Calculated properties

We ran HSE06 on AuBa3NaO6 (R-3c) and found that its calculated Eg is 3.56 eV.

When Ir2NbV (P4/mmm) is calculated with r²SCAN, the formation energy from the elements is -0.58 eV atom⁻¹.

When Zr6MoIn (R-3) is calculated with r²SCAN, the spectral width of the indefinite-permittivity range is 0.00 eV and the interband ε2 averaged over 800–2500 nm is 53.

When ScTa2Ru5B2 (Cmmm) is calculated with r²SCAN, the calculated Eg^SOC is 0.00 eV.

When Ag2MnS6Sb2 (C2/m) is calculated with r²SCAN, the calculated Eg^SOC is 0.00 eV.

When Po8RbY5 (C2/m) is calculated with r2SCAN+rVV10, the E above hull is 18 meV per atom, the energy of cohesion is 4.35 eV atom⁻¹, the ρ is 6.77 g/cm3 and the formation enthalpy with spin-orbit coupling is -1.228 eV atom⁻¹.

When Ba2Sb4SiS10 (P42/mbc) is calculated with r2SCAN+SOC, the bandgap (r2SCAN, SOC included) is 1.65 eV.

When In5MgNi (P4/mmm) is calculated with r²SCAN, the average volume per atom is 22.0 Å³ per atom.

When Hf8Si (I4/mmm) is calculated with r²SCAN, the ε″ (interband, 0.5 eV) is 114, the ε″ (interband, 0.75 eV) is 82, the ε″ (interband, 1 eV) is 55, the ε″ (interband, 1.25 eV) is 38, the ε″ (interband, 1.5 eV) is 26 and the ε″ (interband, 2 eV) is 18.

When GePd6Sc (Amm2) is calculated with r²SCAN, the bare conduction-electron plasma energy Ep is 4.21 eV, the lowest bare plasma energy over all polarisations is 3.93 eV, the quasi-static Q_LSPR (−ε1/ε2) at 633 nm is 0.19, the solar absorptance at zero transmittance is 39 %, the daylight transmittance of a 10 nm film is 22 % and the spectral width of the indefinite-permittivity range is 0.00 eV.

When Mg2NiZn2 (Ibam) is calculated with r²SCAN, the bare conduction-electron plasma energy Ep is 4.83 eV, the lowest bare plasma energy over all polarisations is 3.97 eV, the energy of the lowest plasmon mode is 11.88 eV, the quasi-static Q_LSPR (−ε1/ε2) at 633 nm is 0.79, the solar absorptance at zero transmittance is 26 % and the daylight transmittance of a 10 nm film is 20 %.

We ran r²SCAN on Sc6Ir5Ag (Immm) and found that its nearest-neighbour Sc–Ir distance is 2.77 angstrom and its nearest-neighbour Sc–Ag distance is 2.83 angstrom.

When GeIn2Te6 (C2/c) is calculated with r2SCAN+rVV10, the electron band mass is 0.67 m_0.

We ran r2SCAN+rVV10 on C7H15B10CoS2 (P-1) and found that its 3d orbital population per Co atom (occupied states) is 7.5, its centre of gravity of the occupied Co 3d states with respect to the top of the valence band is -1.89 eV, its 2p orbital population per B atom (occupied states) is 2.3, its 2p orbital population per C atom (occupied states) is 3.0, its 1s orbital population per H atom (occupied states) is 0.8 and its centre of gravity of the occupied H 1s states with respect to the top of the valence band is -4.73 eV.

When TeTi2Zr (Cmcm) is calculated with r²SCAN, the single-crystal elastic constant C44 is 63.0 GPa, the single-crystal elastic constant C55 is 50.7 GPa and the single-crystal elastic constant C66 is 64.2 GPa.

We ran HSE06 on Cs2Pb2BrCl5 (Amm2) and found that its calculated Eg is 2.88 eV.

We ran r²SCAN on Ba3O9Sc4 (R-3) and found that its average Bader charge of Ba is 1.53 e, its average Bader charge of Sc is 2.05 e and its average Bader charge of O is -1.42 e.

We ran r2SCAN+rVV10 on NiTe5Y6 (C2/m) and found that its N(EF) is 0.27 per eV per atom.

When Cr2Ni3O24P6Sb (R3) is calculated with r2SCAN+U, the net spin moment is 0.31 μB/atom.

When Cu2GaHf (Fm-3m) is calculated with r²SCAN, the reflectivity (450 nm) is 47 %, the reflectivity (550 nm) is 48 %, the reflectivity (633 nm) is 49 % and the reflectivity (650 nm) is 48 %.

When Ti2Ni9Ga (P4/mmm) is calculated with r²SCAN, the G-modulus is 101 GPa, the elastic modulus is 260 GPa, the negative ratio of transverse to axial strain is 0.29, the ρ is 8.52 g/cm3, the bulk modulus B is 211 GPa and the universal anisotropy is 0.81.

We ran r²SCAN on CrMnFeGa (I-4m2) and found that its ratio of absorption cross-section to particle volume for a small sphere suspended in water at wavelengths of 400 to 700 nm is 14 μm²/μm³ and its ratio of absorption cross-section to particle volume for a small sphere suspended in water at wavelengths of 700 to 1350 nm is 4.0 μm²/μm³.

When LuO2Sc (R-3m) is calculated with r²SCAN, the magnitude of the Sc quadrupole coupling constant is 74.3 MHz, the highest NQR transition frequency for Sc is 15.9 MHz, the Vzz at the O nucleus is -1.96 ×10²¹ V/m², the O-site field-gradient asymmetry parameter is 0.00, the magnitude of the O quadrupole coupling constant is 1.21 MHz and the highest NQR transition frequency for O is 0.363 MHz.

We ran r²SCAN on AgGaZr (P-62m) and found that its reflectivity (450 nm) is 56 %, its reflectivity (550 nm) is 55 %, its reflectivity (633 nm) is 55 % and its reflectivity (650 nm) is 55 %.